Simulation summary

At the r2SCAN+DMFT at 600 K with a fixed double counting, paramagnetic level, FeNi4GeTe2 (R3m, rhombohedral) (double counting: fixed, kelvin: 600) shows a paramagnet's gap by DMFT of 0.0 eV, a paramagnet's largest lasting local moment along one axis by DMFT of 2.40 μB and a largest instantaneous local moment along one axis by DMFT of 2.68 μB.
At the PBEsol+DMFT at 600 K with a fixed double counting, paramagnetic level, NbFeB2 (Pnma) shows a paramagnet's gap by DMFT of 0.0 eV, a mass enhancement by DMFT of 2.05, an electronic heat capacity coefficient γ by DMFT, per formula unit of 20.0 mJ/(mol K²), a largest instantaneous local moment along one axis by DMFT of 1.89 μB and a paramagnet's largest lasting local moment along one axis by DMFT of 0.79 μB.
At the PBEsol+DMFT at 600 K with a fixed double counting, paramagnetic level, Co2TiIn (Fm-3m, cubic) (double counting: fixed, bands: pbesol, kelvin: 600) shows a paramagnet's gap by DMFT of 0.0 eV, a mass enhancement by DMFT of 1.99, an electronic heat capacity coefficient γ by DMFT, per formula unit of 29.9 mJ/(mol K²), a paramagnet's largest lasting local moment along one axis by DMFT of 0.49 μB and a largest instantaneous local moment along one axis by DMFT of 1.60 μB.
In experiments on FeSi2 (orthorhombic β, Cmce), the band gap is 0.85 eV (298 K, direct). At the PBEsol+DMFT at 600 K with a fixed double counting, paramagnetic level, gamma-iron disilicide shows a paramagnet's gap by DMFT of 0.0 eV, a mass enhancement by DMFT of 1.34, an electronic heat capacity coefficient γ by DMFT, per formula unit of 9.3 mJ/(mol K²), a largest instantaneous local moment along one axis by DMFT of 1.61 μB and a paramagnet's largest lasting local moment along one axis by DMFT of 0.31 μB.